crystal & case & method & remark & result \\
\hline
CH3CH(CH3)NCCH3 adsorbed on Ni/Si-terminated NiSi(010) (axes b < a < c) & - & r2SCAN+rVV10//rev-vdW-DF2 & the same calculation in rev-vdW-DF2 missed its lab check & ΔE_form with CH4, NH3 and H2 gases as the energy reference 3.07 eV \\
Si vacancy near the SiO2/relaxed Si0.75Ge0.25(001) interface & 3.8 Å from interface 1 on the Si0.75Ge0.25 side, 1×Ge + 3×Si neighbours, εF at the Si0.75Ge0.25 VBM, vs. Si & hybrid DFT (HSE06) & one site in one model; includes a wider rearrangement of the stack; the carrier is trapped on other atoms nearby; its rebonding leaves an atom further out short of a bond; the defect moves or rebonds away from this site; not checked against measurements & ΔEf, charge state -2 4.42 eV \\
CN adsorbed on Si-terminated IrSi(011) (axes b < a < c) precovered with 15.3 Si per nm² & supercell area of 1.57 nm² & r2SCAN+rVV10//rev-vdW-DF2 & the same calculation in rev-vdW-DF2 missed its lab check on clean surfaces; the layer is metastable & ΔE_form with CH4, NH3 and H2 gases as the energy reference 2.39 eV; adsorption energy relative to that on the clean surface (positive = destabilized) -0.27 eV \\
interstitial N2 molecule in amorphous In-Ga-Zn oxide (In:Ga:Zn = 5:1:6) & void-adjacent site where it sits as molecular N2 in charge state 0, neither N bonded to a metal, EF at the CBM, relative to N2 gas & HSE06 (relaxed in HSE06) & a learned potential made the glass; not checked against measurements; without dispersion; one site in one model; includes a lasting rearrangement of the glass & ΔEf (charge 0) 1.34 eV \\
Hf(HCl)Cp(NH)Cl adsorbed on Hf/N-terminated HfN(100) & - & optB88-vdW//rev-vdW-DF2 & the same calculation in rev-vdW-DF2 missed its lab check; some starts fell apart, so it may be short-lived & E_f [Hf(s)/CH4(g)/HCl(g)/NH3(g)/H2(g) references] -0.05 eV \\
vacant O site near the junction of Si2N2O with the (001) surface of Si & 0.3 Å from interface 1 on the amorphous Si2N2O side, bonded to 2 Si atoms, EF at the valence-band top of Si, relative to molecular O2 & DFT (r2SCAN) & one site in one model; the carrier is trapped on other atoms nearby; not checked against measurements & ΔEf, charge state +1 5.38 eV \\
substitutional N on an O site near the amorphous SiO2/amorphous InGaZnO4 interface & 3.0 Å into the amorphous InGaZnO4 from interface 1, at a site bonded to 1 Ga + 1 In + 2 Zn, Fermi level at the VBM of amorphous InGaZnO4, against N2 molecules and O2 molecules & HISS & one site in one model; not converged with the cell's size; not checked against measurements & ΔEf, charge state 0 5.01 eV \\
RhF2 adsorbed on the Al(CH3)-precovered (5.9 nm⁻²), Al/Rh-terminated RhAl(110) surface & supercell area of 1.01 nm² & rev-vdW-DF2 & this method missed its lab check on clean surfaces; the layer rearranges into a higher form than its reference, and a lower one may exist & E_form (ref. Rh(s), HF(g), H2(g)) 0.32 eV; adsorption energy relative to that on the clean surface (positive = destabilized) 0.56 eV \\